DFT results

With DFT-PBEsol, we obtain for the neutral V_N defect (next to 5 Al and 1 Ti) in Al3N4Ti [I4/mmm, #139] (40-atom cell, from the pure elements) an energy of formation of 4.3 eV.

With BLYP, we obtain for a neutral O vacancy (site 3 of 3) in Ag2P2O7 [C2/m] (33-atom cell, from the pure elements) (remark: doubtful: it includes the strain energy of another functional's geometry) an energy of formation of 1.5 eV.

With DFT (r2SCAN), we obtain for the neutral Al_Ag defect (site 1 of 3) in Ag5AlAu2 [Pbam, #55] (32-atom cell, from the pure elements) an energy of formation of -0.2 eV.

With hybrid DFT (HSE06), we obtain for a neutral Sr vacancy (site 1 of 2) in SrAs [P-6m2] (32-atom cell, As-rich) (remark: doubtful: it includes the strain energy of another functional's geometry) an energy of formation of 2.2 eV.

Calculations on the neutral V_Zn defect (site 1 of 2) in Mg3O7Zn4 [Imm2, #44] (28-atom cell, from the pure elements) with PBEsol+D3(BJ) (remark: doubtful: it includes the strain energy of another functional's geometry) yield an energy of formation of 6.5 eV.

Calculations on the neutral V_Al defect in Al3CoTa2 [P6_3/mmc, #194] (36-atom cell, from the pure elements) with DFT (r2SCAN) yield an energy of formation of 3.2 eV.

With DFT (r2SCAN), we obtain for the neutral Sn_Mn defect in Mn2Pt9Sn [P4/mmm, #123] (24-atom cell, from the pure elements) an energy of formation of 0.6 eV.

With DFT (r2SCAN), we obtain for a neutral Hf-on-Ti antisite (site 2 of 3) in HfTi5N6 [P4/mmm] (48-atom cell, from the pure elements) (remark: doubtful) an energy of formation of 0.3 eV.